DFT results

[PBEsol] trigonal ordered PbS0.5Se0.25Te0.25 (P3m1, No. 156): lowest optical phonon at the zone centre (negative if imaginary) = 23.93 cm⁻¹
[r2SCAN] cubic Bi6In2N (Fm-3m, No. 225): volume = 27.3 Å³/atom
[LDA] orthorhombic PtSeO4 (Cmcm, No. 63), under 5 GPa pressure: electron effective mass = 0.57 m_e
[PBEsol] orthorhombic CoPd2 (Immm, No. 71): volume = 13.4 Å³/atom
[PET-OMat-S (machine-learned potential)] orthorhombic LaY4 (Cmmm, No. 65): formation energy = 0.04 eV/atom
[PBEsol] Hf2RuPdP2 (Pmm2): computed band gap = 0.48 eV
[optB88-vdW] IrAsTe (Pca21): hole mass (harmonic mean over directions) = 0.356 m_e
[DSH] LaLiCdAs2 (P3m1), +1.5% biaxial strain in the (0001) plane, other dimensions held: computed smallest direct gap = 1.509 eV
[HSE06] monoclinic KAuCdS2 (P2/c, No. 13), [100] axis strained by +1%, remaining dimensions unchanged: mean distance to the nearest neighbour = 2.559 Å, shortest distance from S to its first shell of neighbours = 2.309 Å, longest distance from S to its first shell of neighbours = 2.626 Å
[SevenNet-0 (machine-learned potential)] orthorhombic AgAu2Sn (Cmc21, No. 36) (remark: doubtful: it relaxed to a cell whose proportions differ from the given one's by over 8%): formation energy = -0.07 eV/atom
[r2SCAN] rhombohedral RbReF6 (R-3m, No. 166): spin polarisation near the Fermi level = 100 %, largest spin moment on one atom = 1.685 μB
[SevenNet-0 (machine-learned potential)] V4Ni (Fmmm): volume = 13.0 Å³/atom
[HSE06] cubic La6C2InSb (Fm-3m, No. 225): bulk modulus = 66 GPa
[SOGGA] tetragonal MnNi5Ga4 (P4/mmm, No. 123): magnetic moment = 0.41 μB/atom
[PET-OMat-S (machine-learned potential)] tetragonal Co3Ni5 (P4/mmm, No. 123): lowest optical phonon at the zone centre (negative if imaginary) = 85.81 cm⁻¹
[AM05] orthorhombic VFeIr2 (Pmmm, No. 47): magnetic moment = 0.52 μB/atom
[r2SCAN] rhombohedral Ga2Al5P4As3 (R3m, No. 160), +1% isotropic strain within the (10-10) plane: volume = 21.7 Å³/atom
[PET-MAD-S 1.6 (machine-learned potential)] La2CuAu3Sb4 (P-4m2): formation energy = -0.57 eV/atom
[rev-vdW-DF2] Li2HgSnSSe3 (Cm) (remark: doubtful: it includes the strain energy of another functional's geometry): formation energy = -0.71 eV/atom
[mBJ] monoclinic ordered Sr0.5Ca0.5Sb2O4 (Cm, No. 8): onset of strong absorption (10 per μm) = 3.989 eV, reflectance at 589 nm = 11.78 %, refractive index at 589 nm = 2.045, extinction coefficient at 589 nm = 0.000, refractive index at 193 nm = 1.991, extinction coefficient at 193 nm = 1.057
[PET-MAD-S 1.6 (machine-learned potential)] InGa2 (I4/mmm), +2% uniaxial strain along [100]: volume = 20.7 Å³/atom
[rVV10] monoclinic C30H18 (C2/c, No. 15), under 4 GPa pressure: hole mass (harmonic mean over directions) = 1.108 m_e
[vdW-DF2] trigonal ordered TiSe0.25Te1.75 (P3m1, No. 156): computed band gap = 0.00 eV
[optB88-vdW] Ba2ZnAg3Sn4 (P-4m2), on the lattice of Ba2MgAg3Sn4: density of states within about 0.2 eV of the Fermi level = 0.437 states/eV per atom
[MACE-MPA-0 (machine-learned potential)] PbGeTe6 (P4/mmm): volume = 32.1 Å³/atom
[r2SCAN] tetragonal Cu2ZnGaTe4 (I-4, No. 82), ε_[100] = -0.5%, uniaxial: computed band gap = 0.00 eV
[r2SCAN0] monoclinic AgYS2O8 (C2/m, No. 12): computed smallest direct gap = 6.700 eV, median energy of the optical transitions = 14.59 eV
[LDA] tetragonal FeIr4In3 (P4/mmm, No. 123): density of states within about 0.2 eV of the Fermi level = 0.578 states/eV per atom, spin polarisation near the Fermi level = -24.50 %, largest spin moment on one atom = 2.988 μB
[r2SCAN] monoclinic CdMnTe2 (Cm, No. 8), -2% isotropic strain within the (001) plane: hole mass (harmonic mean over directions) = 0.342 m_e, largest spin moment on one atom = 4.361 μB, energy relative to the unstrained cell = 5.941 meV/atom, mean in-plane stress, positive in tension = -1.404 GPa
[LDA] CrF6 (R-3), at 6 GPa: computed smallest direct gap = 1.699 eV
[r2SCAN+rVV10] cubic Ir3Si (Fm-3m, No. 225): computed band gap = 0.00 eV
[r2SCAN] tetragonal ordered SnS0.2Se0.6Te0.2 (I4mm, No. 107), ε_[001] = -2%, uniaxial: volume = 27.8 Å³/atom